Relaxed structures from a DFT study of the ligand transfer Cl* + BBr3 → Br* + BClBr2, which hands Br to a top Mg atom (originally bonded to 5 Cl) on MgCl2(10-14)

They can include metastable forms and reference structures, such as a clean host or a free molecule. Learned potentials proposed many of the starting structures, and made any amorphous part.

A slab (BBr3Cl48Mg24), relaxed in r2SCAN+rVV10 with the first 18 atoms held:
76
Lattice="13.0282 0 0 -5.1109 11.9838 0 0 0 25" pbc="T T F"
Cl 9.892 1.832 6.002
Cl 6.869 3.83 6.003
Cl 3.846 5.826 6.003
Cl 0.823 7.823 6.002
Cl -2.2 9.82 6
Cl 7.805 11.818 6
Cl 5.068 1.102 6.438
Cl 2.045 3.099 6.439
Cl -0.978 5.096 6.438
Cl 9.027 7.093 6.437
Cl 6.004 9.091 6.437
Cl 2.981 11.088 6.438
Mg 7.574 1.609 6.532
Mg 4.551 3.606 6.533
Mg 1.528 5.603 6.533
Mg -1.496 7.6 6.531
Mg 8.51 9.597 6.531
Mg 5.486 11.595 6.531
Mg 4.968 0.943 8.916
Mg 1.932 2.932 8.916
Mg -1.098 4.92 8.926
Mg 8.912 6.916 8.926
Mg 5.894 8.922 8.916
Mg 2.875 10.932 8.915
Cl 2.519 0.513 8.96
Cl 7.439 1.401 8.961
Cl -0.526 2.504 8.977
Cl 4.411 3.391 8.958
Cl 9.478 4.49 9.004
Cl 1.376 5.38 8.957
Cl 6.466 6.493 8.976
Cl -1.647 7.371 8.959
Cl 3.44 8.513 8.959
Cl 8.366 9.371 8.956
Cl 0.423 10.503 8.95
Cl 5.345 11.383 8.956
Cl 4.912 0.832 11.431
Cl 1.88 2.839 11.424
Cl 3.921 5.985 11.405
Cl 0.905 7.95 11.424
Cl 5.831 8.837 11.423
Cl -2.114 9.943 11.424
Cl 2.795 10.838 11.43
Cl 7.922 11.947 11.404
Mg 2.462 0.419 11.472
Mg -0.571 2.405 11.495
Mg 9.416 4.395 11.529
Cl -1.151 4.824 11.452
Mg 6.392 6.413 11.494
Cl 8.844 6.827 11.452
Mg 3.379 8.424 11.475
Mg 0.347 10.386 11.459
Cl 9.987 1.958 11.577
Cl 6.948 3.966 11.578
Mg 3.721 5.742 13.812
Mg 7.775 11.67 13.813
Mg 0.747 7.732 13.851
Mg -2.254 9.713 13.851
Cl 2.354 0.216 13.955
Cl -0.556 2.211 14.004
Cl 9.307 4.232 14.007
Cl 6.209 6.355 14.005
Cl 3.232 8.244 13.956
Cl 0.243 10.228 13.954
Mg 10.041 1.783 14.066
Cl 4.416 3.494 14.124
Mg 6.771 3.955 14.067
Cl 5.436 11.422 14.125
Cl 7.454 1.422 14.434
Cl 1.423 5.505 14.373
Cl -1.567 7.49 14.366
Cl 8.46 9.465 14.377
B 7.661 1.736 16.347
Br 9.668 1.784 16.718
Br 6.921 3.602 16.719
Br 6.739 0.346 17.348

A slab (BBr3Cl48Mg24), relaxed in r2SCAN+rVV10 with the first 18 atoms held:
76
Lattice="13.0282 0 0 -5.1109 11.9838 0 0 0 25" pbc="T T F"
Cl 9.892 1.832 6.002
Cl 6.869 3.83 6.003
Cl 3.846 5.826 6.003
Cl 0.823 7.823 6.002
Cl -2.2 9.82 6
Cl 7.805 11.818 6
Cl 5.068 1.102 6.438
Cl 2.045 3.099 6.439
Cl -0.978 5.096 6.438
Cl 9.027 7.093 6.437
Cl 6.004 9.091 6.437
Cl 2.981 11.088 6.438
Mg 7.574 1.609 6.532
Mg 4.551 3.606 6.533
Mg 1.528 5.603 6.533
Mg -1.496 7.6 6.531
Mg 8.51 9.597 6.531
Mg 5.486 11.595 6.531
Mg 4.957 0.934 8.919
Mg 1.934 2.932 8.919
Mg -1.087 4.931 8.92
Mg 8.918 6.93 8.92
Mg 5.893 8.923 8.919
Mg 2.87 10.917 8.919
Cl 2.504 0.509 8.973
Cl 7.429 1.386 8.957
Cl -0.518 2.508 8.972
Cl 4.406 3.386 8.959
Cl 9.49 4.507 8.974
Cl 1.384 5.384 8.958
Cl 6.466 6.502 8.97
Cl -1.638 7.384 8.958
Cl 3.442 8.497 8.973
Cl 8.366 9.38 8.957
Cl 0.415 10.49 8.961
Cl 5.342 11.375 8.957
Cl 4.899 0.833 11.432
Cl 1.873 2.839 11.437
Cl -1.148 4.834 11.437
Cl 8.852 6.834 11.437
Cl 5.832 8.83 11.436
Cl 2.802 10.827 11.433
Mg 2.445 0.414 11.491
Cl 9.974 1.963 11.453
Mg -0.577 2.417 11.488
Cl 6.958 3.955 11.453
Mg 9.432 4.418 11.491
Cl 3.938 5.95 11.452
Mg 6.406 6.41 11.487
Cl 0.924 7.943 11.478
Mg 3.38 8.405 11.495
Cl -2.128 9.958 11.477
Mg 0.344 10.381 11.465
Cl 7.885 11.951 11.452
Mg 9.831 1.74 13.871
Mg 6.813 3.743 13.873
Mg 3.793 5.737 13.871
Mg 0.771 7.741 13.934
Mg -2.258 9.741 13.931
Cl 0.258 10.253 13.949
Mg 7.744 11.74 13.874
Cl 2.327 0.269 13.978
Cl -0.693 2.254 13.976
Cl 9.314 4.24 13.981
Cl 6.302 6.24 13.976
Cl 3.292 8.236 13.979
Cl -1.587 7.465 14.21
Cl 7.51 1.517 14.419
Cl 4.498 3.514 14.415
Cl 1.481 5.501 14.415
Cl 8.434 9.522 14.426
Cl 5.423 11.51 14.414
Br 0.891 8.214 17.016
Br -1.851 10.041 17.025
B 0.059 9.937 17.142
Br 1.093 11.475 17.447

A slab (BBr3Cl48Mg24), relaxed in r2SCAN+rVV10 with the first 18 atoms held:
76
Lattice="13.0282 0 0 -5.1109 11.9838 0 0 0 25" pbc="T T F"
Cl 9.892 1.832 6.002
Cl 6.869 3.83 6.003
Cl 3.846 5.826 6.003
Cl 0.823 7.823 6.002
Cl -2.2 9.82 6
Cl 7.805 11.818 6
Cl 5.068 1.102 6.438
Cl 2.045 3.099 6.439
Cl -0.978 5.096 6.438
Cl 9.027 7.093 6.437
Cl 6.004 9.091 6.437
Cl 2.981 11.088 6.438
Mg 7.574 1.609 6.532
Mg 4.551 3.606 6.533
Mg 1.528 5.603 6.533
Mg -1.496 7.6 6.531
Mg 8.51 9.597 6.531
Mg 5.486 11.595 6.531
Mg 4.958 0.935 8.917
Mg 1.924 2.923 8.926
Mg -1.093 4.917 8.926
Mg 8.917 6.926 8.916
Mg 5.898 8.935 8.914
Mg 2.879 10.929 8.915
Cl 2.497 0.507 8.978
Cl 7.436 1.393 8.957
Cl -0.528 2.491 9.005
Cl 4.398 3.383 8.957
Cl 9.489 4.496 8.977
Cl 1.375 5.372 8.96
Cl 6.463 6.516 8.958
Cl -1.64 7.373 8.955
Cl 3.445 8.505 8.951
Cl 8.367 9.385 8.956
Cl 0.432 10.5 8.959
Cl 5.35 11.388 8.96
Cl 4.905 0.841 11.424
Cl 6.944 3.986 11.403
Cl 3.925 5.954 11.424
Cl 8.852 6.841 11.425
Cl 0.912 7.944 11.423
Cl 5.82 8.841 11.429
Cl -2.086 9.952 11.404
Cl 2.822 10.82 11.43
Mg 2.454 0.41 11.494
Mg -0.59 2.396 11.529
Cl 1.87 2.828 11.451
Mg 9.417 4.417 11.496
Cl -1.16 4.829 11.452
Mg 6.398 6.425 11.473
Mg 3.372 8.391 11.462
Mg 0.374 10.404 11.473
Cl 9.969 1.97 11.577
Cl 7.903 11.944 11.576
Mg 6.744 3.744 13.812
Mg 0.77 7.715 13.849
Mg -2.231 9.672 13.812
Mg 3.767 5.736 13.85
Cl 2.472 0.215 14.007
Cl -0.695 2.237 14.006
Cl 9.228 4.354 14.007
Cl 6.256 6.245 13.954
Cl 3.267 8.232 13.956
Cl 0.266 10.199 13.954
Cl 7.434 1.494 14.12
Mg 9.791 1.953 14.065
Cl 8.458 9.43 14.127
Mg 7.959 11.778 14.068
Cl 4.445 3.509 14.371
Cl 1.454 5.493 14.365
Cl -1.545 7.464 14.37
Cl 5.362 11.411 14.435
B 5.569 11.727 16.346
Br 9.941 1.61 16.714
Br 7.575 11.776 16.718
Br 4.647 10.336 17.345

A slab (BBr3Cl48Mg24), relaxed in r2SCAN+rVV10 with the first 18 atoms held:
76
Lattice="13.0282 0 0 -5.1109 11.9838 0 0 0 25" pbc="T T F"
Cl 9.892 1.832 6.002
Cl 6.869 3.83 6.003
Cl 3.846 5.826 6.003
Cl 0.823 7.823 6.002
Cl -2.2 9.82 6
Cl 7.805 11.818 6
Cl 5.068 1.102 6.438
Cl 2.045 3.099 6.439
Cl -0.978 5.096 6.438
Cl 9.027 7.093 6.437
Cl 6.004 9.091 6.437
Cl 2.981 11.088 6.438
Mg 7.574 1.609 6.532
Mg 4.551 3.606 6.533
Mg 1.528 5.603 6.533
Mg -1.496 7.6 6.531
Mg 8.51 9.597 6.531
Mg 5.486 11.595 6.531
Mg 4.959 0.936 8.921
Mg 1.936 2.935 8.921
Mg -1.087 4.932 8.92
Mg 8.916 6.928 8.919
Mg 5.893 8.922 8.919
Mg 2.868 10.92 8.919
Cl 2.507 0.512 8.972
Cl 7.43 1.39 8.958
Cl -0.516 2.51 8.974
Cl 4.408 3.388 8.959
Cl 9.489 4.506 8.972
Cl 1.385 5.387 8.96
Cl 6.466 6.501 8.975
Cl -1.64 7.383 8.957
Cl 3.438 8.494 8.964
Cl 8.365 9.379 8.957
Cl 0.417 10.498 8.974
Cl 5.341 11.374 8.957
Cl 4.897 0.843 11.438
Cl 1.875 2.838 11.437
Cl -1.152 4.838 11.437
Cl 8.856 6.835 11.438
Cl 5.826 8.831 11.433
Cl 2.812 10.823 11.433
Mg 2.446 0.421 11.488
Cl 9.982 1.959 11.453
Mg -0.574 2.422 11.491
Cl 6.962 3.954 11.452
Mg 9.43 4.415 11.488
Cl 3.945 5.949 11.48
Mg 6.402 6.41 11.495
Cl 0.898 7.963 11.479
Mg 3.369 8.388 11.469
Cl -2.121 9.955 11.453
Mg 0.359 10.403 11.495
Cl 7.888 11.95 11.453
Mg 9.836 1.744 13.873
Mg 6.82 3.739 13.873
Mg 3.795 5.744 13.937
Mg 0.766 7.745 13.933
Mg -2.263 9.74 13.874
Mg 7.747 11.733 13.874
Cl 2.33 0.257 13.978
Cl -0.689 2.247 13.979
Cl 9.324 4.244 13.978
Cl 6.316 6.24 13.978
Cl 3.282 8.259 13.953
Cl 0.237 10.257 13.978
Cl 1.438 5.471 14.212
Cl 7.523 1.517 14.415
Cl 4.508 3.506 14.421
Cl -1.571 7.524 14.425
Cl 8.444 9.515 14.415
Cl 5.428 11.508 14.426
Br 3.916 6.217 17.015
Br 1.17 8.045 17.025
B 3.079 7.937 17.15
Br 4.107 9.477 17.468

A slab (BBr3Cl48Mg24), relaxed in r2SCAN+rVV10 with the first 18 atoms held:
76
Lattice="13.0282 0 0 -5.1109 11.9838 0 0 0 25" pbc="T T F"
Cl 9.892 1.832 6.002
Cl 6.869 3.83 6.003
Cl 3.846 5.826 6.003
Cl 0.823 7.823 6.002
Cl -2.2 9.82 6
Cl 7.805 11.818 6
Cl 5.068 1.102 6.438
Cl 2.045 3.099 6.439
Cl -0.978 5.096 6.438
Cl 9.027 7.093 6.437
Cl 6.004 9.091 6.437
Cl 2.981 11.088 6.438
Mg 7.574 1.609 6.532
Mg 4.551 3.606 6.533
Mg 1.528 5.603 6.533
Mg -1.496 7.6 6.531
Mg 8.51 9.597 6.531
Mg 5.486 11.595 6.531
Mg 4.961 0.938 8.92
Mg 1.935 2.933 8.919
Mg -1.089 4.927 8.92
Mg 8.914 6.925 8.919
Mg 5.894 8.924 8.919
Mg 2.872 10.925 8.919
Cl 2.509 0.512 8.97
Cl 7.433 1.392 8.959
Cl -0.516 2.507 8.973
Cl 4.408 3.388 8.959
Cl 9.486 4.501 8.97
Cl 1.383 5.384 8.958
Cl 6.463 6.503 8.972
Cl -1.641 7.38 8.957
Cl 3.442 8.503 8.97
Cl 8.365 9.379 8.956
Cl 0.421 10.5 8.97
Cl 5.343 11.377 8.958
Cl 4.896 0.84 11.437
Cl 1.873 2.837 11.438
Cl -1.151 4.834 11.436
Cl 3.928 5.962 11.438
Cl 8.853 6.832 11.435
Cl 0.906 7.953 11.443
Cl 5.831 8.83 11.439
Cl -2.112 9.947 11.443
Cl 2.808 10.827 11.438
Cl 7.899 11.945 11.436
Mg 2.449 0.418 11.486
Cl 9.991 1.955 11.476
Mg -0.58 2.414 11.493
Cl 6.944 3.968 11.472
Mg 9.418 4.399 11.482
Mg 6.404 6.408 11.493
Mg 3.381 8.411 11.487
Mg 0.36 10.406 11.487
Mg 9.855 1.754 13.93
Mg 6.816 3.761 13.924
Mg 3.769 5.722 13.851
Mg 0.757 7.723 13.861
Mg -2.264 9.718 13.861
Mg 7.742 11.704 13.85
Cl 2.331 0.232 13.974
Cl -0.666 2.229 13.988
Cl 9.32 4.255 13.95
Cl 6.268 6.253 13.989
Cl 3.256 8.229 13.974
Cl 0.241 10.226 13.977
Cl 7.487 1.474 14.254
Cl 4.466 3.494 14.338
Cl 5.42 11.471 14.335
Cl 1.453 5.501 14.395
Cl -1.561 7.498 14.396
Cl 8.446 9.486 14.394
Br 9.963 2.209 16.985
Br 7.2 4.019 17.002
B 8.069 2.332 17.273
Br 7.119 0.871 17.98
